Calculated properties

Crystal; Case; Method; Remark; Result
gas-phase reaction Ta(NtBu)Et3 → Ta(NtBu)HEt2 + C2H4; -; CCSD(T)//PBE0-D3(BJ); not checked against measurements; ΔH(298 K) of reaction 117.5 kJ/mol
the gas-phase reaction cyclo[C(C(CH3)2)CHCHC(CH2)CHCH] → cyclo[C(C(CH2)(CH3))CHCHC(CH2)CHCH] + H; -; rev-vdW-DF2//PBE0-D3(BJ); -; enthalpy change for the reaction at 298 K 285.2 kJ/mol
the gas-phase silylation MoO2Cl2 + Si2Cl6 → MoO2(SiCl3)Cl + SiCl4; -; r2SCAN-D4//ωB97X-D3(BJ); "not checked against measurements; a species has a lower, rearranged form"; molar reaction enthalpy ΔrH at T = 298 K 36.7 kJ/mol
gas-phase reaction RhCl(PF3)2 → RhCl(PF3) + PF3; -; ωB97M(2)//PBE0-D3(BJ); "not checked against measurements; spin-orbit coupling is treated only roughly; a ground state's spin is unsure"; enthalpy change for the reaction at 298 K 222.3 kJ/mol
gas-phase reaction HCl + SiH3OSiOSiH3 → SiHCl(OSiH3)2; "second reactant: a molecular model of a twofold Si, which is a silylene; surface modeled: silica"; CCSD(T)//ωB97X-D3(BJ); not checked against measurements; molar reaction enthalpy ΔrH at T = 298 K -247.9 kJ/mol
gas-phase reaction between YCl3 and atomic H yielding YCl2 and HCl by abstraction; -; PBE0-D3(BJ)//ωB97X-D3(BJ); the same calculation in ωB97M-V missed its lab check on transition metals' reaction enthalpies; molar reaction enthalpy ΔrH at T = 298 K 82.8 kJ/mol
homogeneous gas reaction in which GeH4 and Al(CH3)3 swap ligands to yield GeH3CH3 and AlH(CH3)2; -; PW6B95-D3(BJ)//ωB97X-D3(BJ); not checked against measurements; molar reaction enthalpy ΔrH at T = 298 K 16.5 kJ/mol
protolytic elimination of HCl from PtCl2(CO)2 + HI to form PtClI(CO)2 in the gas phase; -; CCSD(T)//ωB97X-D3(BJ); the same calculation in ωB97M-V missed its lab check on transition metals' reaction enthalpies; molar reaction enthalpy ΔrH at T = 298 K -43.0 kJ/mol
protolytic elimination of HBr from TiBr4 + HCl to form TiBr3Cl in the gas phase; -; CCSD(T)//ωB97X-D3(BJ); the same calculation in ωB97M-V missed its lab check on transition metals' reaction enthalpies; molar reaction enthalpy ΔrH at T = 298 K 3.9 kJ/mol
gas-phase insertion reaction of SiH2 with SiF4 giving SiH2FSiF3; -; CCSD(T)//ωB97X-D3(BJ); -; molar reaction enthalpy ΔrH at T = 298 K -176.0 kJ/mol
the gas-phase reaction TeH(vinyl) → TeH2 + C2H2; -; ωB97M(2)//PBE0-D3(BJ); not checked against measurements; ΔH(298 K) of reaction 135.0 kJ/mol
the gas-phase reaction SiMe3(NEt2) + HF → SiMe2F(NEt2) + CH4; -; CCSD(T)//PBE0-D3(BJ); -; ΔH(298 K) of reaction -163.1 kJ/mol
gas-phase protolysis Pt(CH3)2(cod) + HI → Pt(CH3)(cod)I + CH4; cod: 1,5-cyclooctadiene; PW6B95-D3(BJ)//ωB97X-D3(BJ); the same calculation in ωB97M-V missed its lab check on transition metals' reaction enthalpies; molar reaction enthalpy ΔrH at T = 298 K -162.1 kJ/mol
gas-phase reaction AlH2(MeCp) → AlH + MeCpH; MeCpH: 1-methylcyclopentadiene; r2SCAN-D4//PBE0-D3(BJ); not checked against measurements; enthalpy change for the reaction at 298 K 231.2 kJ/mol
homogeneous gas reaction in which WCl6 and SiH(CH3)3 swap ligands to yield WHCl5 and SiCl(CH3)3; -; r2SCAN-D4//ωB97X-D3(BJ); not checked against measurements; molar reaction enthalpy ΔrH at T = 298 K -13.2 kJ/mol
homogeneous gas reaction in which Ni(CH2CHCH2)2 and SiH2Cl2 swap ligands to yield Ni(CH2CHCH2)Cl and SiH2ClCH2CHCH2; -; CCSD(T)//ωB97X-D3(BJ); "not checked against measurements; a large T1 diagnostic"; molar reaction enthalpy ΔrH at T = 298 K 63.0 kJ/mol
gas-phase reaction Ti(CH3)2Cp2 → Ti(CH2)Cp2 + CH4; -; r2SCAN+rVV10//PBE0-D3(BJ); not checked against measurements; enthalpy change for the reaction at 298 K 92.7 kJ/mol
the gas-phase oxidative addition Ru(tmm)(CO)2 + HI → RuH(tmm)I(CO)2; tmm: trimethylenemethane; PBE0-D3(BJ)//ωB97X-D3(BJ); "the same calculation in ωB97M-V missed its lab check on transition metals' reaction enthalpies; a species has a lower, rearranged form; a species is a high-lying triplet, not what would really form"; molar reaction enthalpy ΔrH at T = 298 K 24.3 kJ/mol
gas-phase reaction SiH2I2 + H2O → SiHI2(OH) + H2; -; r2SCAN-D4//PBE0-D3(BJ); -; ΔH(298 K) of reaction -94.8 kJ/mol
gas-phase reaction TiCp(OMe)3 + H2O → Ti(OH)(OMe)3 + CpH; -; ωB97M(2)//PBE0-D3(BJ); not checked against measurements; ΔH(298 K) of reaction 19.9 kJ/mol
gas-phase reaction Al(CH3CH(CH3)O)(CH3)2 + SiF(OH)(OSiH3)2 → Al(OSiF(OSiH3)2)(CH3CH(CH3)O)(CH3) + CH4; "second reactant: a molecular model of a silanol beside a fluoride; surface modeled: silica"; ωB97M-V//ωB97X-D3(BJ); "not checked against measurements; the new group bends back onto the metal, which a surface may not allow"; "molar reaction enthalpy ΔrH at T = 298 K -180.4 kJ/mol; molar Gibbs energy change on reaction at 100 °C and a pressure of 1 bar -136.9 kJ/mol; molar Gibbs energy change on reaction at 200 °C and a pressure of 1 bar -126.2 kJ/mol; molar Gibbs energy change on reaction at 300 °C and a pressure of 1 bar -115.5 kJ/mol; molar Gibbs energy change on reaction at 400 °C and a pressure of 1 bar -104.8 kJ/mol"
gas-phase reaction PH2Cl → PH + HCl; -; r2SCAN-D4//PBE0-D3(BJ); not checked against measurements; ΔH(298 K) of reaction 213.3 kJ/mol
gas-phase reaction PtO → Pt + O; -; RPBE//PBE0-D3(BJ); "not checked against measurements; spin-orbit coupling is treated only roughly; a ground state's spin is unsure"; enthalpy change for the reaction at 298 K 407.3 kJ/mol
gas-phase reaction AsH2(tBu) → AsH + isobutane; -; PBE0-D3(BJ); not checked against measurements; "ΔH(298 K) of reaction 128.5 kJ/mol; reaction entropy at a temperature of 298 K and a pressure of 1 bar 146 J/(mol K)"